Calculated properties

Formula & Symmetry & Method & Density of states at the Fermi energy [per eV per atom] \\
\hline
monoclinic Pd2Cu5Ag2 & C2/m, #12 & r2SCAN & 0.28 \\
monoclinic CrSnS2 & C2/m, #12 & r2SCAN & 0.19 \\
orthorhombic Nb6Mo5Ge & Immm, #71 & r2SCAN & 0.54 \\
MgIr & Cmmm & r2SCAN & 0.28 \\
Hf5VSb2 & I4/mcm & r2SCAN & 0.78 \\
orthorhombic MnRhGe & Ima2, #46 & r2SCAN & 0.37 \\
AuSn & Pnma & r2SCAN & 0.44 \\
monoclinic Ni6Pt & C2/m, #12 & r2SCAN & 1.23 \\
monoclinic La4PtAsTe2 & P2/m, #10 & r2SCAN+rVV10 & 0.75 \\
BaAu2Ga5 & C2/m & r2SCAN & 0.28 \\
monoclinic Sc3ZrCo & C2/m, #12 & r2SCAN & 0.95 \\
tetragonal Rh4In3Sn & I4/mmm, #139 & r2SCAN & 0.32 \\
hexagonal ZrNb2B6 & P6/mmm, #191 & r2SCAN & 0.25 \\
Ni3IrGa & P21/c & r2SCAN & 0.79 \\
Mg6InGa3 & P21/m & r2SCAN & 0.36 \\
orthorhombic HfTiAs & Pnma, #62 & r2SCAN & 0.63 \\